Simulation summary

crystal, space group, case, method, remark, result, observed
ScSbSe3, P2_1/m, "point defect Se_i, under the most favorable growth conditions for the defect", r²SCAN+rVV10 with HSE06 band edges, further charges may be stable, defect formation energy at the valence band maximum (q = 0) 1.11 eV; defect formation energy at the valence band maximum (q = -2) 2.51 eV, -
Sc3S4, C2/m, dilute Si solute, r²SCAN, it replaces S, dissolution energy at saturation 1.32 eV; ΔV 7.4 Å³ per solute atom, -
Ag2SnSe2S, Cmc2_1, "point defect F_Se, under the most favorable growth conditions for the defect", r²SCAN+rVV10 with HSE06 band edges, -, energy of defect formation with the Fermi level at the gap centre 0.99 eV, -
SrSnTeO6, P312, "Tb on Sr's site, in the growth that favours it most", r²SCAN with HSE06 band edges, further charges may be stable, defect formation energy at the valence band maximum (q = +1) -2.07 eV; defect formation energy at the valence band maximum (q = -1) 6.44 eV, -
tetragonal GeP, -, -, r²SCAN, -, E_form 0.08 eV/atom, GeP (C2/m): formation enthalpy -21 kJ/mol (298.15 K)
La3RhO6, R-3, "(14-50) slab, LaO2 termination above LaRhO2, from the bulk band edges", r²SCAN, -, E_vac − E_CBM 1.86 eV, -
Ca2HfZrO6, P21/c, Ca vacancy, r²SCAN with HSE06 band edges, -, PL band width W(300 K) for electron capture by the -1 state 0.69 eV, -
Sc4SiSe3, I4/mmm, "(001) slab, Sc termination above 2 Se and, on the other side, Sc2SiSe termination above Sc", r²SCAN, -, surface energy averaged over both terminations 0.67 J/m²; directionally averaged mean tensile surface stress f 1.6 N/m, -
TeO2, Fdd2, S on O's site, HSE, -, transition level ε(4+/0) measured from the VBM 1.61 eV; transition level ε(4+/0) measured down from the CBM 2.79 eV, -
TmIr3B2, P6/mmm, "(11-21) slab, half a plane of Ir termination above TmIr2B2", r²SCAN, -, work function Φ 4.79 eV, -
Bi3GaS6, Cmc2_1, "point defect V_Ga, under the most favorable growth conditions for the defect", r²SCAN+rVV10 with HSE06 band edges, further charges may be stable, defect formation energy at the valence band maximum (q = -3) 4.86 eV, -
rutile TiO2, P42/mnm, F on O's site next to Nb on Ti's site, HSE, sensitive to the host's soft mode, association energy (isolated defects minus complex) for Fermi level at the host's own trapped hole's level -0.17 eV; association energy (isolated defects minus complex) for Fermi level in the middle of the gap -0.17 eV; association energy (isolated defects minus complex) for Fermi level at the host's own trapped electron's level -0.13 eV; association energy (isolated defects minus complex) for neutral pair from neutral constituents -0.13 eV, -
brownmillerite-type Ca2Al2O5, -, "neutral point defect V_Al, 4b site (0.25, 0.57, 0.04), under Al-rich conditions", r²SCAN, -, formation energy E_f 10.59 eV, -
cassiterite (SnO2), -, point defect Ru_Sn, r²SCAN with HSE06 band edges, -, N_unpaired (q = +1) 3; N_unpaired (q = 0) 2, -
orthorhombic PbO, -, "point defect V_O, under the most favorable growth conditions for the defect", r²SCAN+rVV10 with HSE06 band edges, further charges may be stable, defect formation energy at the valence band maximum (q = +2) -2.73 eV; defect formation energy at the valence band maximum (q = +1) -0.79 eV; defect formation energy at the valence band maximum (q = 0) 1.09 eV; defect formation energy at the valence band maximum (q = -1) 4.47 eV; defect formation energy at the valence band maximum (q = -2) 7.23 eV; defect formation energy at the valence band maximum (q = -3) 10.27 eV, -
h-TiAl2, -, "neutral point defect V_Al, lattice site 2a (0 0 0), μ_Al at the Al-rich limit", r²SCAN, -, formation energy E_f 2.04 eV, -
CaV0.375Ti0.625O3, Pnma, chemically disordered alloy, r²SCAN+U, -, ΔH_mix 1.9 meV/atom; alloy interaction parameter 0.041 eV per shared site; mass per unit volume 4.12 g/cm^3; excess volume relative to Vegard's law 0.2 %, -
AgAuBr2Cl2, C2/c, -, r²SCAN+rVV10, -, out-of-plane distance between a layer's outermost nuclei 3.30 angstrom; d_interlayer (bulk) 5.70 angstrom; shortest interatomic distance between layers 3.43 angstrom, -
Rb3NpO4(OH)2·H2O, P2_1/c, "(010) slab, OH termination above RbH", r²SCAN, -, out-of-plane displacement of outer hydrogen atoms (positive away from the slab centre) 0.22 angstrom; out-of-plane displacement of outer oxygen atoms (positive away from the slab centre) -0.24 angstrom, -
w-AlN, -, (Ga_Al–Ti_Al) defect complex, PBE0, -, association energy (isolated defects minus complex) for Ga_Al× + Ti_Al• ⇌ (Ga_Al–Ti_Al)• 0.02 eV; association energy (isolated defects minus complex) for Ga_Al× + Ti_Al× ⇌ (Ga_Al–Ti_Al)× 0.00 eV; association energy (isolated defects minus complex) for Ga_Al× + Ti_Al′ ⇌ (Ga_Al–Ti_Al)′ -0.03 eV, -
Tl3PS4, Pnma, "(001) slab, S termination above 2 Tl, from the bulk band edges", r²SCAN+rVV10, -, E_vac − E_CBM 2.88 eV, -
HgGeSe, P2_1/m, "(101) slab, Hg termination above Ge and Se", r²SCAN+rVV10, -, work function Φ 4.31 eV, -
baddeleyite-type HfO2, -, (C_O–W_Hf) defect complex, PBE0, the host may rearrange around C_O–W_Hf(+7); C_O–W_Hf(+7) may not be converged; C_O–W_Hf(+5) has rearranged away from the named sites; C_O–W_Hf can rearrange into a lower defect, transition level ε(7+/5+) measured from the VBM 1.91 eV, -
BiInS3, Pnma, point defect H_i, r²SCAN+rVV10 with HSE06 band edges, further charges may be stable, "E_ZPL (hole capture, initial charge -1) 2.02 eV; Franck–Condon shift for hole capture at charge -1 1.61 eV", -
CaP2O6, Cc, "point defect C_O, crystallographic site 4a located at 0.11, 0.1, 0.54", DD-RSH-CAM, -, transition level ε(1−/2−) measured from the VBM 7.24 eV; transition level ε(1−/2−) measured down from the CBM 3.26 eV, -
Ba2NH, R-3m, Na on Ba's site, DD-RSH-CAM, further charges may be stable, transition level ε(2+/1−) measured from the VBM 1.58 eV; transition level ε(2+/1−) measured down from the CBM 0.83 eV, -
stibioclaudetite (SbAsO3), P2_1/c, "point defect V_O, site multiplicity 4, Wyckoff letter e, coordinates 0.14 0.21 0.57", r²SCAN+rVV10 with HSE06 band edges, further charges may be stable, transition level ε(2+/0) measured from the VBM 1.58 eV; transition level ε(2+/0) measured down from the CBM 2.92 eV; transition level ε(0/2−) measured from the VBM 3.67 eV; transition level ε(0/2−) measured down from the CBM 0.82 eV, -
YBiO4, P2/c, "(010) slab, 2 O termination above Y, from the bulk band edges", HSE, -, VBM depth below vacuum 8.67 eV, -
PtSe2, R-3m, "(0001) slab, Se termination above Pt, from the bulk band edges", HSE, -, E_vac − E_CBM 4.61 eV, -
Hg5O4Cl2, Ibam, "(130) slab, Cl (out of Hg2Cl) termination above Cl, HgO2, 2 O, Hg, 2 Hg (out of Hg2Cl) and 2 Hg", r²SCAN, -, surface energy per unit area 0.33 J/m², -
delafossite LuAgO2, R-3m, "(01-15) surface, ending in half a plane of Ag over O, from the bulk band edges", r²SCAN, -, VBM depth below vacuum 5.03 eV, -
orthorhombic Mo2C, -, silver dissolved at low concentration, r²SCAN, it replaces Mo; with a chemical potential of -0.08 eV for the replaced atom, impurity solution energy relative to its pure element 2.69 eV, -